With r2SCAN ΔSCF, we obtain for an N atom (bonded to 4 Ti at 1.97 to 2.21 Å; 2.4 Å from the defect's centre; 0.5 Å into the electrode from the electrode's outer plane) at interstitial F (0.6 Å outside the electrode's outer plane) in a stack of TiN(001)/m-HfO2(010)/TiN(001) (+7.5 O/nm²) (remark: atoms' shifts narrowly missed their lab check; one small model of the interface; includes a wider rearrangement of the stack; atoms move off their sites) a change in the same atom's N 1s binding energy on introducing the defect of -0.68 eV.
With HSE06 on r2SCAN geometries, we obtain for an O atom (bonded to 3 Ga; 3.70 Å from the defect) at an O vacancy with one H 2.9 Å away (charge -1; as H on metal; the missing O was bonded to 4 Ga; the metals nearest to the vacant site are Ga at 1.4 Å, Ga at 1.5 Å, Ga at 2.4 Å, Ga at 3.5 Å and Ga at 3.8 Å) in amorphous In-Ga oxide (In:Ga = 1:5) (remark: such values missed their lab check; a learned potential made the glass; metals trap two of the electrons, and in HSE06 such forms are almost never as stable as charge +1) an oxygen-17 quadrupolar coupling C_Q of 5.40 MHz.
Calculations on a Ga atom (with a share of the trapped electrons; neighbours O at 1.87, 1.89 and 1.91 Å; nearest metal Ga at 2.42 Å; 1.61 Å from the defect) at an O vacancy holding one H (charge -1; as H on metal; the missing O was bonded to 2 Ga and 1 Zn; nearest metals Ga at 1.6 Å, Ga at 1.6 Å, Zn at 2.3 Å, Ga at 2.9 Å and Ga at 3.1 Å) in amorphous gallium-zinc oxide (5:1 Ga:Zn) with r2SCAN (remark: a learned potential made the glass; metals trap two of the electrons) yield a change in atomic-sphere s occupancy Δn_s (same atom, with the defect minus without) of 0.08.
Calculations on N on O's site next to Sn on Ga's site in beta-Ga2O3 (C2/m) (charge +1, spin 1/2, on the Ga site with 6 O at a mean 2.00 Å and the O site with 3 Ga at a mean 1.87 Å, about Cs symmetry, nucleus: Ga with 6 O at 1.93 to 2.09 Å, 3.42 Å from the atom with the most spin) with HSE06 (remark: the isotropic part lacks core polarization) yield an A_iso(⁶⁹Ga) of -5.36 MHz and an axial hyperfine coupling constant b of ⁶⁹Ga (with A∥ = a + 2b) of 0.38 MHz.
Calculations on an In atom (bonded to 5 O; to 6 O without the defect; 2.35 Å from the defect) at an O vacancy holding one H (charge +1; as H on metal; the missing O was bonded to 3 In; nearest metals In at 2.0 Å, In at 2.3 Å, In at 2.3 Å, Zn at 3.0 Å and In at 3.4 Å) in amorphous In-Zn oxide (In:Zn = 5:1) with LAK on r2SCAN geometries (remark: such values missed their lab check, which had only other elements; a learned potential made the glass) yield a quadrupole coupling constant C_Q of ¹¹⁵In of -301 MHz.
Calculations on an O atom (bonded to 1 In, 1 Ga and 1 Zn; 2.56 Å from the defect) at interstitial H (charge -1; as a hydroxyl; nearest metals Zn at 2.4 Å, Zn at 2.4 Å, In at 2.6 Å, In at 2.7 Å and Ga at 3.1 Å) in amorphous In-Ga-Zn oxide (In:Ga:Zn = 5:1:6) with LAK on r2SCAN geometries (remark: such values missed their lab check; a learned potential made the glass; it may ionize in a larger cell; metals trap two of the electrons, and in HSE06 such forms are almost never as stable as charge +1) yield an oxygen-17 quadrupolar coupling C_Q of 4.60 MHz.
Calculations on an O atom (bonded to 1 Ga and 2 Zn; 2.68 Å from the defect) at an O vacancy (charge 0; the missing O was bonded to 4 Zn; nearest metals Zn at 1.5 Å, Zn at 1.7 Å, Zn at 2.4 Å, Zn at 2.9 Å and Zn at 3.0 Å) in amorphous gallium-zinc oxide (1:5 Ga:Zn) with HSE06 on r2SCAN geometries (remark: such values missed their lab check; a learned potential made the glass; includes a lasting rearrangement of the glass) yield an oxygen-17 quadrupolar coupling C_Q of 5.26 MHz.
Calculations on gaseous MoCl(OMe) (name: chloro(methoxo)molybdenum) with binary-encounter-Bethe (BEB) theory on G0W0 levels//ωB97X-D3(BJ) (remark: not checked against measurements) yield an electron-impact ionisation rate coefficient for Maxwellian electrons at kT = 2 eV of 6.4e-16 m³/s, an electron-impact ionisation rate coefficient for Maxwellian electrons at kT = 3 eV of 4.3e-15 m³/s, an electron-impact ionisation rate coefficient for Maxwellian electrons at kT = 5 eV of 2.4e-14 m³/s and an electron-impact ionisation rate coefficient for Maxwellian electrons at kT = 10 eV of 1.1e-13 m³/s.